Simulation summary

With DFT-HSE06, we obtain for substitutional cadmium in cubic diamond (C) (remark: the host's gap may be too narrow) an E(+1/0) - E_VBM of 1.63 eV, an E_CBM - E(+1/0) of 3.67 eV, an E(0/−1) - E_VBM of 2.51 eV and an E_CBM - E(0/−1) of 2.79 eV.

With detailed balance with unit sticking on rev-vdW-DF2, we obtain for HCOOH_ads on tungsten (110) (remark: this method missed its lab check on binding energies) a log10 k_des (s⁻¹) at 200 °C of -0.8, a log10 k_des (s⁻¹) at 300 °C of 2.4 and a log10 k_des (s⁻¹) at 400 °C of 4.7.

With rev-vdW-DF2, we obtain for N(CH3)2 adsorbed on Si-terminated Mo5Si3(110) a shortest N–Mo bond length between adsorbate and surface of 2.18 Å, a length of the C–H bond in the adsorbed state of 1.10 Å and a length of the C–N bond in the adsorbed state of 1.48 Å.

Calculations on one excess H2O in molecular or dissociated (2 OH) form in a-InGaZnO4 generated by melt quenching at 270 K/ps (at a site beside a void where it rests at charge 0 as two hydroxyls, with O bonded to Ga at 1.91 Å, In at 2.22 Å, Zn at 2.35 Å, and O bonded to Zn at 2.00 Å, Zn at 2.06 Å, In at 2.25 Å, Fermi level at the conduction band minimum, against water vapour) with DFT-r2SCAN (remark: a learned potential made the glass; not checked against measurements, and a related check on crystals missed; without dispersion; one site in one model; includes a lasting rearrangement of the glass) yield a formation energy of the defect in the 0 charge state of -1.54 eV.

With binary-encounter-Bethe (BEB) theory on Hartree-Fock orbitals with an ωB97M-V threshold, we obtain for gaseous MoCl4(PMe3)2 (name: tetrachlorobis(trimethylphosphine)molybdenum) (remark: not checked against measurements; its ionization threshold is unsure; Hartree-Fock's electronic state may differ from DFT's) a maximum total EI cross section of 40.9 Å² and an electron impact energy at maximum σ_ion of 71 eV.

Calculations on the EI fragmentation of gaseous P(SH) to P⁺ (P(SH) + e⁻ → P⁺ + SH + 2e⁻) with r²SCAN-D4//ωB97X-D3(BJ) (remark: not checked against measurements; a ground state's spin is unsure) yield a thermochemical threshold at 0 K of 13.47 eV.

Calculations on a Zn atom (bonded to 4 O at 1.99 to 2.10 Å) in amorphous indium gallium zinc oxide with an atomic ratio of In:Ga:Zn = 2:2:1 (defect-free, quenched sample 5) with DFT-r2SCAN (remark: such values missed their lab check; a learned potential made the glass) yield a C_Q (e²qQ/h) of ⁶⁷Zn of -14.6 MHz and a η (EFG) of 0.58.

Calculations on wurtzite AlN with Gd on 25% of the cation sites (stress-free, one quasi-random Al36Gd12N48 cell, uniform polarization reversal through the layered hexagonal structure) with r²SCAN+rVV10 (remark: not checked against measurements) yield an energy barrier for polarization reversal of 277.4 meV per formula unit and an energy offset of the reversed-polarization state from the starting state, without dopant migration of 12.2 meV per formula unit.

Calculations on the twin lamella three spacings thick on (111) in InAs [F-43m] (both faces together) with LDA on r²SCAN geometries yield a −eΔφ across the fault, going toward the cation face (φ = electrostatic potential) of 0.015 eV.

With (RPA+rSE)@PBEsol//r²SCAN+rVV10, we obtain for the reaction Cl(surface) + HF(g) → F(surface) + HCl(g) on Si0.5Ge0.5(100)-(2×1), with one Cl on each dimer atom, after replacing 1.6 Cl per nm² by F (1.23 nm² cell) (remark: r2SCAN+rVV10 missed its lab check on metals; one random arrangement of the alloy) a mean reaction energy between zero coverage and this coverage of -0.24 eV.

With DFT-HSE06, we obtain for an indium-for-gallium substitution in GaP (neutral) a d_In–P (4 nearest P) of 2.50 Å and an In–P bond-stretching force constant (4 nearest P neighbours) of 7.2 eV/Å².

Calculations on a platinum-for-gallium substitution in GaN (charge 0, spin 3/2, about C3v symmetry, nucleus: Ga with 4 N at 1.93 to 1.95 Å, 3.21 Å from the atom with the most spin, mean of 6 alike) with DFT-HSE06 yield a ⁶⁹Ga quadrupolar coupling constant C_Q of -4.41 MHz, a quadrupole asymmetry parameter of 0.19, a site spin magnetisation (Voronoi-cell integration) of 0.009 electrons, a spin-up minus spin-down s occupation in the atom's PAW sphere of -0.001 electrons, a PAW-sphere p spin population of the atom of -0.001 electrons and a d-orbital spin population in the atom's PAW sphere of 0.007 electrons.

With r²SCAN ΔSCF, we obtain for an In atom (with a share of the trapped electrons; neighbours O at 2.08, 2.13 and 2.18 Å; nearest metal In at 2.98 Å; 1.76 Å from the defect) at an O vacancy (charge 0; the missing O was bonded to 3 In; nearest metals In at 1.8 Å, In at 1.9 Å, In at 2.3 Å, Zn at 3.1 Å and Zn at 3.2 Å) in a-InZnO (In:Zn = 1:5) (remark: not checked against measurements; a learned potential made the glass) an In 3d chemical shift in binding energy, referenced to the average of all In sites in the defect-free film of -0.08 eV.

With r²SCAN-D4//PBE0-D3(BJ), we obtain for the gas-phase reaction ZnH(NMe2) → ZnH2 + MeN=CH2 (remark: not checked against measurements) a 298 K reaction enthalpy of 112.3 kJ mol⁻¹.

Calculations on the reaction [C5H7O2]* + Ru(PhEt)(Et-chd) → [C5H7O2]Ru(PhEt)* + Et-chd (Ru(PhEt)(Et-chd) = (1-ethyl-1,4-cyclohexadiene)(ethylbenzene)ruthenium) at a full inhibitor layer of acetylacetone (enol) (bound by Hacac → C5H7O2* + ½ H2; 3.4 per nm²), less one molecule per cell, on clean TiN(100) surface (1.78 nm² cell, gas at 10 Pa) with transition-state theory on optB88-vdW//r²SCAN+rVV10 (remark: not checked against measurements; a higher saddle may lie on the way; from a constrained structure, not a true saddle; with estimated vibrations) yield a log10 of the reactive sticking coefficient at 250 °C of -19.0.

With PBE0-D3(BJ), we obtain for the gas-phase reaction In(OEt)3 → InH(OEt)2 + MeCHO (remark: not checked against measurements) a 298 K reaction enthalpy of 76.1 kJ mol⁻¹ and an entropy change of the reaction at 298 K and 1 bar of 165 J/(mol K).

Calculations on the etch step (*O)2Si(OH)2 + FNO(g) → (*O)2SiF(OH) + OH(NO)(g) (FNO replacing OH) on OH-covered SiO2 (0001) surface (α-quartz model) with 9.7 silanediol-type hydroxyls per nm², counted as OH (1.44 nm² cell) with r²SCAN+rVV10 yield a length of the newly formed Si-F bond in the product of 1.58 Å.

Calculations on CoZn13 [C2/m] (r2SCAN structure, axes c < b < a) with HSE06 + Boltzmann transport with a constant mean free path (remark: the same calculation in r2SCAN missed its lab check) yield a 295 K ordinary Hall coeff. (low field, avg. over directions, − for electrons, + for holes) of 2.46 ×10⁻¹⁰ m³/C.

Calculations on the reaction MoOF3* + H2 → MoHOF2* + HF on β-Si3N4(0001) with 6.0 OH and 6.0 NH per nm², carrying the product of O-H* + MoOF4 → O-MoOF3* + HF (1.50 nm² cell) with r²SCAN+rVV10 (remark: the precursor's own reaction is doubtful; the slab has a lower form) yield a length of the new Mo-H bond in the product of 1.70 Å.

With r²SCAN+rVV10, we obtain for the reaction C6H6 → C6H5* + H* (by C-H scission) on bare molybdenum(110) (1.12 nm² cell) a d_TS(C–H) of the bond cleaved in the reaction of 1.67 Å, a lower bound on the imaginary frequency along the reaction coordinate at the transition state of 1106 cm⁻¹ and a ZPE contribution to the energy of the transition state measured from the separated reactants of -0.28 eV.

With r²SCAN+rVV10, we obtain for La,Mo-codoped polar orthorhombic ZrO2 (Pca2₁) with 6.25% La and 3.12% Mo on the cation sites (stress-free, one quasi-random Zr29La2MoO64 cell) (remark: not checked against measurements) an ε_∞ (mean) of 5.13.

With DFT-HSE06, we obtain for a phosphorus-for-oxygen substitution in MgO (net spin 1 μB at charge 0 and 0 μB at charge -1) (remark: the carrier changes its orbital on the way; from an extrapolated curve; such barriers missed their lab check, and real ones can be far lower) a classical activation energy for hole capture at charge -1, from the CC diagram of 1.03 eV.

With HSE06-D3//r²SCAN+rVV10, we obtain for PMe3 adsorbed on hydroxylated α-Al2O3(0001), with 15.3 bridging OH per nm² (coverage 0.73 per nm², intact) (remark: not checked against measurements) an energy of adsorption, negative when adsorption is favorable of -0.73 eV.

Calculations on a subsurface N interstitial in NiAl(110) (Al/Ni termination) (1.4 N atoms/nm², most stable site up to 2.15 Å deep) with rev-vdW-DF2 (remark: this method missed its lab check on pure metals) yield a ΔE_abs for NH3(g) → N(abs) + 3/2 H2(g) (negative if exothermic) of 1.39 eV and an energy relative to adsorbed N of 0.93 eV.

With scalar-relativistic r²SCAN, we obtain for the K + Bi system (two neutral atoms in free space) (lowest electronic state found, spin-unrestricted) a ⟨S²⟩ at 0.7 Å of 6.01, a ⟨S²⟩ at 0.8 Å of 6.01, a ⟨S²⟩ at 0.9 Å of 2.01, a ⟨S²⟩ at 1 Å of 0.00, a ⟨S²⟩ at 1.1 Å of 0.00 and a ⟨S²⟩ at 1.2 Å of 0.00.

With transition-state theory on r²SCAN+rVV10, we obtain for the reaction Si-O + HBr → Si-Br + H-O of one molecule with one Si-O bond in organosilicate glass (SiCOH) with CH2 as a quarter of its bridges (modelled as Si32C16O48H32) (at one 1.62 Å bond picked as typical, with the attacked Si bonded to 4 O, and the leaving O to 2 Si at an angle of 136° to the bond) (remark: not checked against measurements; the glass is a bond-switching model; the attacked bond doesn't fully break; no tunnelling or back reaction) a log10 of the pre-exponential factor in s⁻¹ at 25 °C, including the zero-point contribution of 11.4, a lg k at 400 °C (rate constant k in s⁻¹, reactant molecule already beside the bond) of 4.2, a common logarithm of the rate per bond in s⁻¹ at sorption equilibrium with 1 bar of gas at 400 °C of -6.6, a log10 of the pre-exponential factor in s⁻¹ at 400 °C, including the zero-point contribution of 12.2, a lg k at 900 °C (rate constant k in s⁻¹, reactant molecule already beside the bond) of 7.8 and a common logarithm of the rate per bond in s⁻¹ at sorption equilibrium with 1 bar of gas at 900 °C of -1.6.

Calculations on the gas-phase EI fragmentation AlHFCl + e⁻ → [AlHF]⁺ + Cl + 2e⁻ with CCSD(T)//ωB97X-D3(BJ) (remark: not checked against measurements) yield a thermochemical threshold at 0 K of 12.81 eV.

Calculations on ion-pair production in the gas phase (e + PHBr2 → PHBr⁺ + Br⁻ + e) with B2GP-PLYP-D3(BJ)//ωB97X-D3(BJ) (remark: not checked against measurements) yield a thermochemical threshold at 0 K of 8.28 eV.

Calculations on interstitial F in TaSi2 [P6222] (under 1 bar each of HF and H2, if no compound forms) with r²SCAN+rVV10 on rescaled r²SCAN geometries (remark: not checked against measurements) yield a log₁₀ solubility of F (F/host atomic ratio) at 100 °C of -53.6, a log₁₀ solubility of F (F/host atomic ratio) at 400 °C of -31.8 and a log₁₀ solubility of F (F/host atomic ratio) at 800 °C of -21.5.

With DFT-r2SCAN, we obtain for S substituting for Si at the (113) twin boundary in C54 TiSi2 (substituting on the most compressed Si site, one solute atom per 0.72 nm², with a the shortest axis and c the longest) (remark: not checked against measurements) a segregation energy relative to a substitutional site in bulk TiSi2 (negative = favorable segregation) of -0.32 eV.

Calculations on gaseous doublet CoH(NH2)Cl2 with ωB97X-D3(BJ) (remark: a species has a lower, rearranged form; a species is a high-lying doublet, not what would really form) yield an electric dipole moment of 3.24 D.

Calculations on NiSi [Pnma] (MnP-type structure, axes b < a < c, in shear on (010) along [001], other stresses relaxed) with RPBE (remark: not checked against measurements; not well converged with the k-mesh, so an early peak may not be real) yield a critical engineering shear strain at the stress peak of 12.1 %.